DFT results

formula, symmetry, system, theory, remark, result
MgZnSe2, P3m1, uniaxial strain ∥ [0001]: -1%, WC, -, E_strained − E_unstrained 0.496 meV per atom; uniaxial tensile stress (negative in compression) -0.671 GPa
MnNi3Ga2, P-3m1, -1.5% biaxial strain in the (0001) plane, HSE06, doubtful, E_strained − E_unstrained 4.969 meV per atom; direction-averaged in-plane stress σip (positive for tension) -4.906 GPa
Ga3AlP4, P-4m2, ε_biax = +1.5% in the (001) plane, GFN1-xTB (tight binding), -, E_strained − E_unstrained 3.095 meV per atom; direction-averaged in-plane stress σip (positive for tension) 1.475 GPa
GaAlB2N4, Cm, ε_biax = -1.6% in the (100) plane, SevenNet-l3i5 (machine-learned potential), -, E_strained − E_unstrained 7.620 meV per atom; direction-averaged in-plane stress σip (positive for tension) -9.283 GPa
Sb4Se3, R-3m, uniaxial strain ∥ [1-100]: +2%, HSE06+D3(BJ), -, E_strained − E_unstrained 2.199 meV per atom; uniaxial tensile stress (negative in compression) 1.345 GPa
Ge2SeTe, R3m, ε_biax = +3% in the (0001) plane, r²SCAN+rVV10, -, E_strained − E_unstrained 12.17 meV per atom; direction-averaged in-plane stress σip (positive for tension) 2.407 GPa
GeAs2Te4, R-3m, -3.6% uniaxial strain along [1-100], r²SCAN+rVV10, -, E_strained − E_unstrained 9.240 meV per atom; uniaxial tensile stress (negative in compression) -2.922 GPa
K2Li3I5, C2/m, +3.6% shear strain between [001] and [010], PBEsol, -, E_strained − E_unstrained 0.995 meV per atom; shear stress 0.265 GPa
Cs2AuCl, Cmcm, "+2.4% biaxial strain parallel to (001), zero out-of-plane strain", r2SCAN, -, E_strained − E_unstrained 4.223 meV per atom; direction-averaged in-plane stress σip (positive for tension) 0.633 GPa
NiGaO3, P63/mmc, -0.5% biaxial strain in the (11-20) plane, SevenNet-0 (machine-learned potential), -, E_strained − E_unstrained 0.196 meV per atom; direction-averaged in-plane stress σip (positive for tension) -0.491 GPa
MgZnHfTiN4, P2/m, ε_biax = -1.2% in the (001) plane, MACE-MPA-0+D3(BJ) (machine-learned potential), -, E_strained − E_unstrained 4.556 meV per atom; direction-averaged in-plane stress σip (positive for tension) -6.071 GPa
Sn3Pb5O12, P1, -0.5% biaxial strain in the (001) plane, PBEsol, -, E_strained − E_unstrained 0.405 meV per atom; direction-averaged in-plane stress σip (positive for tension) -0.903 GPa